First-principles data

At the r²SCAN level, Si-site Al at the 30° C-core Shockley partial in SiC (carborundum) (space group F-43m) (Burgers vector 1/6⟨112⟩, line along ⟨110⟩, glide plane (111), core structure: glide set, with its core atoms paired along the line, one defect per 12.3 Å of line) shows a nearest-neighbor distance of Al in bulk, q = -1 of 1.97 Å and a Löwdin partial charge of Al in the bulk for the -1 charge state of 0.82 e.
According to HSE06 ΔSCF on r2SCAN+rVV10 geometries, a C atom (in C2H6GaO; bonded to 3 H and C) of the adsorbed product of the step O-GaEt2* + H2O → O-GaEt(OH)* + C2H6 (earlier: GaEt3 binds at O-H and loses Et as C2H6) on OH-covered β-Ga<sub>2</sub>O<sub>3</sub>(010) (terminal hydroxyl density 5.8 nm⁻², bridging hydroxyl density 5.8 nm⁻²) (0.73 nm⁻² coverage) (remark: not checked against measurements; the product may have lower forms) has a ΔBE(C 1s) vs. C bonded to 3 H and C in GaEt3(g) of -0.27 eV.
According to r²SCAN, an O atom (bonded to 2 In and 2 Zn; 2.56 Å from the defect) at an O vacancy holding one H (charge -1; as H on metal; the missing O was bonded to 1 In and 2 Zn; nearest metals Zn at 1.6 Å, Zn at 1.8 Å, In at 1.8 Å, Zn at 2.8 Å and In at 2.9 Å) in amorphous In-Ga-Zn oxide (In:Ga:Zn = 1:1:4) (remark: not checked against measurements; a learned potential made the glass; metals trap two of the electrons, and in HSE06 such forms are almost never as stable as charge +1; without the cell's charged background, about 0.2 eV higher per unit of positive charge; with the core hole its sign may differ) has an initial-state O 1s core-level shift (CLS) from the mean O binding energy in the defect-free film of 0.13 eV and an initial-state O 1s core-level binding energy shift relative to the same atom in the defect-free structure of -0.30 eV.
At the DD-PBE0 on r2SCAN geometries level, an added W atom in a-SiCN:H (H content 21 at.%) (total charge +1, E<sub>F</sub> halfway between the band edges, sample mean over cells with the metal at each cell's lowest-energy site) (remark: not checked against measurements; the glass is a bond-switching model; the guest binds to a flaw of the glass in some cells; the glass settled further in some cells) shows a solution energy relative to a free W atom of -5.79 eV.
At the HSE06-D3(BJ)//r2SCAN+rVV10 with a ωB97M-V cluster correction level, the reaction N-H* + GaMe3 → N-GaMe2* + CH4 (first ligand exchange) on α-cristobalite SiO<sub>2</sub>(101) surface with 4.9 NH<sub>2</sub>/nm² (1.63 nm² surface cell) (remark: r2SCAN+rVV10 missed its lab check on barriers; the surface is metastable, as it has a lower form) shows a ΔE‡ relative to the adsorbed reactants of 1.59 eV, a relative energy of the TS (separated reactants = 0) of 0.44 eV and an E<sub>a</sub>,rev (from adsorbed products) of 1.79 eV.
According to r2SCAN on HSE06 geometries, the gallium–hydrogen complex (Ga<sub>As</sub>–H<sub>i</sub>) in GaAs (gallium(III) arsenide) (charge 0, spin 1/2, about Cs symmetry, nucleus: Ga with 4 As at 2.45 to 2.47 Å, 6.22 Å from the atom with the most spin, mean of 2 alike) has a ∫(ρ↑ − ρ↓) dV over the atom's Voronoi cell of 0.017 electrons.
At the ωB97M-V/C-PCM//B3LYP-D4 level, the aqueous-phase attack of the HF<sub>2</sub>⁻ ion that cleaves the Si–N bond of SiF<sub>3</sub>-N(SiH<sub>3</sub>)<sub>2</sub> (a cluster representing silicon nitride) (6 additional explicit H₂O, etchant at 1 mol L⁻¹, associative reaction path) (remark: this method missed its lab check; the change with temperature is unreliable; rough, as its top isn't a saddle; ωB97M-V's Si-N barriers are far below those from measured etch rates) shows a log10 of the per-bond transition state theory rate in s⁻¹ at 80 °C in 1 M etchant of 5.6.
According to r²SCAN, GaSb (space group F-43m) (in tension along [210], other stresses relaxed) has a volume change at 1% tensile strain of 0.5 %, a volume change at 2.5% tensile strain of 1.3 %, a volume change at 5% tensile strain of 2.5 %, a volume change at 7.5% tensile strain of 3.8 %, a volume change at 10% tensile strain of 5.1 % and a volume change at 12.5% tensile strain of 6.1 %.